{"formula": "MgCdHg2Te4", "sg": "R3m", "xc": "PET-MAD-S 1.6+D3(BJ) (machine-learned potential)", "atomic volume [Å³ per atom]": 34.3}
{"formula": "CaCl6SbTl", "sg": "P312", "xc": "HSE06", "atomic volume [Å³ per atom]": 33.7}
{"formula": "MgZnSe2", "sg": "Fdd2", "xc": "PBEsol", "remark": "doubtful: it relaxed to a cell whose proportions differ from the given one's by over 8%", "atomic volume [Å³ per atom]": 24.2}
{"formula": "La2NiO6V", "sg": "R-3", "xc": "r²SCAN", "remark": "not the ground state", "atomic volume [Å³ per atom]": 11.8}